DFT results

an isolated pair of neutral C and Tl atoms, lowest electronic state found, classical scattering by the repulsive part of the potential, C striking Tl at rest, by laboratory energy | scalar-relativistic r2SCAN (remark: not checked against measurements) | nuclear stopping cross section (at 106 eV): 32.6 eV Å² | nuclear stopping cross section (at 318 eV): 57.7 eV Å² | nuclear stopping cross section (at 1059 eV): 96.6 eV Å² | nuclear stopping cross section (at 3176 eV): 134 eV Å²
isolated neutral Sc–Ba atom pair, lowest state found, repulsive part of V(R), classical collision of moving Sc with stationary Ba, lab-frame projectile energy | scalar-relativistic r2SCAN (remark: not checked against measurements) | nuclear stopping cross section (at 133 eV): 241 eV Å² | nuclear stopping cross section (at 398 eV): 434 eV Å² | nuclear stopping cross section (at 1327 eV): 731 eV Å² | nuclear stopping cross section (at 3982 eV): 1120 eV Å²
isolated neutral Ar–Xe atom pair, lowest state found, repulsive part of V(R), classical collision of moving Ar with stationary Xe, lab-frame projectile energy | scalar-relativistic r2SCAN (remark: this method missed its lab check on noble gases' repulsion below 80 eV) | nuclear stopping cross section (at 130 eV): 245 eV Å² | nuclear stopping cross section (at 391 eV): 419 eV Å² | nuclear stopping cross section (at 1304 eV): 675 eV Å² | nuclear stopping cross section (at 3913 eV): 977 eV Å²
an isolated pair of neutral Al and Sn atoms, lowest electronic state found, classical scattering by the repulsive part of the potential, Al striking Sn at rest, by laboratory energy | scalar-relativistic r2SCAN (remark: not checked against measurements) | nuclear stopping cross section (at 123 eV): 142 eV Å² | nuclear stopping cross section (at 368 eV): 258 eV Å² | nuclear stopping cross section (at 1227 eV): 435 eV Å²
isolated neutral Be–O atom pair, lowest state found, repulsive part of V(R), classical collision of moving Be with stationary O, lab-frame projectile energy | scalar-relativistic r2SCAN (remark: not checked against measurements) | nuclear stopping cross section (at 156 eV): 77.7 eV Å² | nuclear stopping cross section (at 469 eV): 99.4 eV Å² | nuclear stopping cross section (at 1563 eV): 115 eV Å² | nuclear stopping cross section (at 4690 eV): 107 eV Å²
an isolated pair of neutral He and Pd atoms, lowest electronic state found, classical scattering by the repulsive part of the potential, He striking Pd at rest, by laboratory energy | scalar-relativistic r2SCAN (remark: not checked against measurements) | nuclear stopping cross section (at 104 eV): 10.9 eV Å² | nuclear stopping cross section (at 311 eV): 17.1 eV Å² | nuclear stopping cross section (at 1038 eV): 24.3 eV Å² | nuclear stopping cross section (at 3113 eV): 26.4 eV Å²
isolated neutral C–Ir atom pair, lowest state found, repulsive part of V(R), classical collision of moving Ir with stationary C, lab-frame projectile energy | scalar-relativistic r2SCAN (remark: not checked against measurements) | nuclear stopping cross section (at 1700 eV): 477 eV Å² | nuclear stopping cross section (at 5101 eV): 901 eV Å² | nuclear stopping cross section (at 17003 eV): 1530 eV Å² | nuclear stopping cross section (at 51010 eV): 2150 eV Å²
isolated neutral Ni–Hg atom pair, lowest state found, repulsive part of V(R), classical collision of moving Hg with stationary Ni, lab-frame projectile energy | scalar-relativistic r2SCAN (remark: not checked against measurements) | nuclear stopping cross section (at 442 eV): 712 eV Å² | nuclear stopping cross section (at 1325 eV): 1360 eV Å² | nuclear stopping cross section (at 4418 eV): 2560 eV Å² | nuclear stopping cross section (at 13253 eV): 4300 eV Å²
isolated neutral Ag–La atom pair, lowest state found, repulsive part of V(R), classical collision of moving Ag with stationary La, lab-frame projectile energy | scalar-relativistic r2SCAN (remark: not checked against measurements) | nuclear stopping cross section (at 178 eV): 461 eV Å² | nuclear stopping cross section (at 533 eV): 914 eV Å² | nuclear stopping cross section (at 1777 eV): 1780 eV Å² | nuclear stopping cross section (at 5330 eV): 2890 eV Å²
isolated neutral Be–Ta atom pair, lowest state found, repulsive part of V(R), classical collision of moving Ta with stationary Be, lab-frame projectile energy | scalar-relativistic r2SCAN (remark: not checked against measurements) | nuclear stopping cross section (at 2108 eV): 446 eV Å² | nuclear stopping cross section (at 6323 eV): 753 eV Å² | nuclear stopping cross section (at 21078 eV): 1170 eV Å² | nuclear stopping cross section (at 63234 eV): 1550 eV Å²
isolated neutral Sr–Pt atom pair, lowest state found, repulsive part of V(R), classical collision of moving Pt with stationary Sr, lab-frame projectile energy | scalar-relativistic r2SCAN (remark: not checked against measurements) | nuclear stopping cross section (at 323 eV): 686 eV Å² | nuclear stopping cross section (at 968 eV): 1370 eV Å² | nuclear stopping cross section (at 3226 eV): 2670 eV Å² | nuclear stopping cross section (at 9679 eV): 4410 eV Å²
an isolated pair of neutral Br and Ir atoms, lowest electronic state found, classical scattering by the repulsive part of the potential, Br striking Ir at rest, by laboratory energy | scalar-relativistic r2SCAN (remark: not checked against measurements) | nuclear stopping cross section (at 142 eV): 282 eV Å² | nuclear stopping cross section (at 425 eV): 562 eV Å² | nuclear stopping cross section (at 1416 eV): 1070 eV Å² | nuclear stopping cross section (at 4247 eV): 1770 eV Å²